Computed values

Compound	Symmetry	System	Theory	Remark	Result
Fe$_{3}$CoNi$_{2}$	C2/m	+3% biaxial strain in (001), no Poisson relaxation	SevenNet-0 (machine-learned potential)	-	total energy per atom referenced to zero strain 20.98 meV atom⁻¹; average in-plane stress (σ$_{xx}$ + σ$_{yy}$)/2 (tensile > 0) 9.408 GPa
Li$_{4}$AgInSn$_{2}$	R$\bar{3}$m	-	PET-OMat-S (machine-learned potential)	without LO-TO splitting	ω$_{max}$(Γ) 329 cm^-1